Simulation summary

## ordered SrSe0.5S2.5 in #1
HSE06 hybrid DFT results
remark: doubtful: it includes the strain energy of another functional's geometry
mixing energy relative to SrSe3 and SrS3 in the Pc structure: 0.389 meV atom⁻¹

## TaNb3C2As2 in P3m1, on the lattice of TaNb3C2P2
HSE12+SOC results
calculated VBM–CBM gap: 0.00 eV

## AlTa4Si in #97
r2SCAN meta-GGA results
electronic DOS in a window of about ±0.2 eV centered on the Fermi energy: 0.574 states/eV per atom
polarization-averaged intraband plasma energy: 3.870 eV
Drude ħω_p (ab-plane component): 3.027 eV
Drude ħω_p (c-axis component): 5.159 eV
directionally averaged resistivity–mean free path product: 13.97 10⁻¹⁶ Ω m²
bulk resistivity × MFP, basal plane: 20.36 10⁻¹⁶ Ω m²

## ZnCN2 in R-3m, -2.4% biaxial strain in the (11-20) plane
GGA-PBEsol results
strain energy per atom: 12.07 meV atom⁻¹
average in-plane normal stress (+ tensile, − compressive): -7.326 GPa

## Sr2RhAl in R3m
r2SCAN meta-GGA results
phonon-limited basal-plane resistivity at 300 K: 16.43 μΩ cm
phonon contribution to the c-axis resistivity at 300 K: 36.69 μΩ cm
e-ph coupling constant: 0.275
mean free path l_e of conduction electrons at 300 K: 10.62 nm

## wolframite-type NiMoO4 in P2/c, -3% biaxial strain in the (001) plane, other dimensions held
r²SCAN+rVV10 results
remark: not the ground state
magnetization M: 0.33 Bohr magnetons per atom

## InPt2Sc3 in #123
r²SCAN+SOC results
V/N: 19.3 Å3/atom

## 1T-TaS2 in P-3m1
DFT-LDA results
electronic DOS in a window of about ±0.2 eV centered on the Fermi energy: 0.523 states/eV per atom
average Fermi velocity: 5.117 10⁵ m/s

## Rb2TeS2 in #36
B3PW91 results
calculated VBM–CBM gap: 2.35 eV

## MgCa2Se3 in #9
rMS-RPBEl results
average electron effective mass: 0.31 mₑ

## CaZnF4 in I41/a
GGA-PBEsol results
E_form: -3.12 eV/atom

## ZnSrOTe in #186, (10-10)-plane biaxial strain: +1.5%
MACE-MPA-0 (machine-learned potential) results
V/N: 24.5 Å3/atom

## NaScS2 in #166, cell parameters taken from ScInS2
HSE06 hybrid DFT results
calculated VBM–CBM gap: 2.65 eV

## Zr2CN4 in P-3m1
GGA-PBEsol results
static dielectric constant: 18.6

## Sn2CoY in #63
HSE06 hybrid DFT results
electronic DOS in a window of about ±0.2 eV centered on the Fermi energy: 0.333 states/eV per atom

## Sc2MgSeS2Te in #1
SevenNet-0 (machine-learned potential) results
E_form: -1.37 eV/atom

## Sr3CaN4H2 in P1
GGA-PBEsol results
electronic DOS in a window of about ±0.4 eV centered on the Fermi energy: 0.381 states/eV per atom
Voigt–Reuss–Hill shear modulus: 22.68 GPa
E_VRH: 58.09 GPa
ω_max(Γ) of the simulation cell: 1292 cm^-1
mixing energy relative to Sr2N2H and Ca2N2H in the C2/c structure: 5.451 meV atom⁻¹
Poisson's ratio (Voigt–Reuss–Hill average): 0.281

## LiBaGaBi2 in I-4m2
GGA-PBEsol results
E_form: -0.57 eV/atom

## AlPtCuTi in #216
SCAN results
remark: doubtful: it includes the strain energy of another functional's geometry
E_form: -0.95 eV/atom

## GaAuHf4 in #97
PET-MAD-S 1.6 (machine-learned potential) results
E_form: -0.43 eV/atom

## half-Heusler IrTaGe, (110)-plane biaxial strain: -2%
PBEsol+SOC results
calculated minimum direct band gap: 1.340 eV

## Sn2ZrS5Se in #156, cell parameters taken from TiSn2S5Se
HSE06+D3(BJ) results
calculated minimum direct band gap: 1.896 eV

## Mg2BaSb2 in #70
r2SCAN meta-GGA results
calculated VBM–CBM gap: 0.80 eV

## ZnSb2Se in R3m
r²SCAN+D3(BJ) results
E_form: -0.29 eV/atom

## ZnHgBeS3 in #156
HSE06 hybrid DFT results
calculated minimum direct band gap: 1.839 eV

## RhLi2O2F in #164
GGA-PBEsol results
lowest zone-centre optic mode frequency (negative when imaginary): 112.2 cm^-1
average high-frequency dielectric constant: 5.264
orientationally averaged refractive index in the long-wavelength limit: 2.294

## BaIn2 in Imma
GGA-PBEsol results
V/N: 31.2 Å3/atom

## InCu2Rh in #123
HSE06 hybrid DFT results
calculated VBM–CBM gap: 0.00 eV

## ordered Ca2Mg0.5Zn0.5O3 in #12
MACE-MPA-0 (machine-learned potential) results
V/N: 12.6 Å3/atom

## GaIn2BSb4 in #25
PBEsol+D3 results
electronic DOS in a window of about ±0.4 eV centered on the Fermi energy: 0.090 states/eV per atom

## ordered Ga0.75Al0.25As0.5Sb0.5 in #25, ε_biax = +1.6% in the (100) plane, all other strains zero
HSE06 hybrid DFT results
calculated minimum direct band gap: 0.578 eV
strain energy per atom: 6.121 meV atom⁻¹
average in-plane normal stress (+ tensile, − compressive): 2.285 GPa

## Hg2Zn3CdS5Se in #8
GGA-PBEsol results
V/N: 22.5 Å3/atom